First-principles data

Compound; Symmetry; Functional; Result; experimental value
cubic Zr3Ni3Sb4; I-43d; HSE06; "electronic permittivity 28.0; refractive index 5.29; birefringence 0.000; reflectance below the gap 0.465; electronic polarisability 40.4 Å³ per formula unit"; -
tetragonal MgBeS2; I-42d; r²SCAN; "electronic permittivity 4.36; ionic permittivity 2.83; refractive index 2.09; birefringence 0.002; reflectance below the gap 0.124; electronic polarisability 9.16 Å³ per formula unit"; -
rhombohedral Y6WO12; R-3; r²SCAN; "electronic permittivity 4.21; ionic permittivity 18.3; refractive index 2.05; birefringence 0.052; reflectance below the gap 0.119; electronic polarisability 31.7 Å³ per formula unit"; -
tetragonal BaCrF4; I4/mcm; HSE06; "electronic permittivity 2.27; refractive index 1.51; birefringence 0.007; reflectance below the gap 0.041; electronic polarisability 7.20 Å³ per formula unit"; -
AgAlTe2; I-42d; HSE06; "electronic permittivity 7.20; refractive index 2.68; birefringence 0.027; reflectance below the gap 0.209; electronic polarisability 19.5 Å³ per formula unit"; -
orthorhombic MnInGaO4; Imma; r2SCAN+U and HSE06; "electronic permittivity 4.00; ionic permittivity 6.94; refractive index 2.00; birefringence 0.040; reflectance below the gap 0.111; electronic polarisability 9.88 Å³ per formula unit"; -
orthorhombic Mg4Se3S; Pmn21; HSE06; "electronic permittivity 4.10; refractive index 2.03; birefringence 0.027; reflectance below the gap 0.115; electronic polarisability 24.4 Å³ per formula unit"; -
monoclinic Na5P3O10 (pentasodium triphosphate); C2/c; r²SCAN; "electronic permittivity 2.23; ionic permittivity 5.12; refractive index 1.49; birefringence 0.032; reflectance below the gap 0.039; electronic polarisability 16.1 Å³ per formula unit"; Na5P3O10 (β): refractive index = 1.477 (at 589 nm, middle principal value)
CoPSe; Pbca; r²SCAN; "electronic permittivity 18.7; ionic permittivity 3.68; refractive index 4.32; birefringence 0.019; reflectance below the gap 0.390; electronic polarisability 9.01 Å³ per formula unit"; -
FeSnF6; P-1; r2SCAN+U and HSE06; "electronic permittivity 2.19; ionic permittivity 3.21; refractive index 1.48; birefringence 0.014; reflectance below the gap 0.037; electronic polarisability 7.45 Å³ per formula unit"; -
alpha-BaCaAlF7; -; r²SCAN; "electronic permittivity 2.20; ionic permittivity 6.22; refractive index 1.48; birefringence 0.015; reflectance below the gap 0.038; electronic polarisability 9.19 Å³ per formula unit"; -
cubic calcium metatantalate; -; HSE06; "electronic permittivity 4.50; refractive index 2.12; birefringence 0.000; reflectance below the gap 0.129; electronic polarisability 15.1 Å³ per formula unit"; -
rhombohedral Ba7Ti2Nb4O21; R-3m; r²SCAN; "electronic permittivity 4.74; ionic permittivity 45.0; refractive index 2.18; birefringence 0.138; reflectance below the gap 0.137; electronic polarisability 63.2 Å³ per formula unit"; -
Ga3AlSb4; P-43m; r2SCAN and r2SCAN+rVV10; "electronic permittivity 13.6; ionic permittivity 1.18; refractive index 3.69; birefringence 0.000; reflectance below the gap 0.329; electronic polarisability 44.2 Å³ per formula unit"; -
AgFeV2O7; P-1; HSE06; "electronic permittivity 4.68; refractive index 2.16; birefringence 0.082; reflectance below the gap 0.135; electronic polarisability 18.6 Å³ per formula unit"; -
trigonal Sr3Al2WO9; P-3m1; HSE06; "electronic permittivity 3.98; refractive index 2.00; birefringence 0.001; reflectance below the gap 0.110; electronic polarisability 20.3 Å³ per formula unit"; -